First-principles data

antipolar orthorhombic Pbca Hf0.5Zr0.5O2 with a calcium cation fraction of 3.12% and a compensating oxygen-vacancy concentration of 1.56% of O sites, fully relaxed Zr16Hf15CaO63 supercell, one special quasi-random structure | GGA-PBEsol (remark: not checked against measurements) | smallest of the three pseudocubic lattice parameters: 5.011 Å | intermediate edge length of the pseudocubic cell: 5.081 Å | longest cell edge in the pseudocubic setting: 5.239 Å
Mg-doped, O-deficient tetragonal ZrO2 (P42/nmc) with Mg on 6.25% of cation sites and compensating vacancies on 3.12% of O sites, polar-phase (001) in-plane lattice, ε∥ = -2%, this phase in its lowest-energy epitaxial orientation, single quasirandom Zr30Mg2O62 supercell | r²SCAN (remark: not checked against measurements) | smallest of the three pseudocubic lattice parameters: 4.976 Å | intermediate edge length of the pseudocubic cell: 5.152 Å | longest cell edge in the pseudocubic setting: 5.204 Å
tetragonal HfO2:Ge (P42/nmc, Ge at 25% of cations), fully relaxed Hf24Ge8O64 supercell, one special quasi-random structure | r²SCAN+rVV10 (remark: not checked against measurements; the tetragonal cell is distorted, and is tetragonal only on average) | smallest of the three pseudocubic lattice parameters: 4.938 Å | intermediate edge length of the pseudocubic cell: 4.999 Å | longest cell edge in the pseudocubic setting: 5.271 Å
antipolar orthorhombic (Pbca) ZrO2 with Ba on 3.12% of the cation sites and compensating vacancies on 1.56% of the O sites, clamped to the polar phase's (111) plane at +2% biaxial strain, in its own lowest orientation, one quasi-random Zr31BaO63 cell | r²SCAN+rVV10 (remark: not checked against measurements) | smallest of the three pseudocubic lattice parameters: 5.099 Å | intermediate edge length of the pseudocubic cell: 5.154 Å | longest cell edge in the pseudocubic setting: 5.329 Å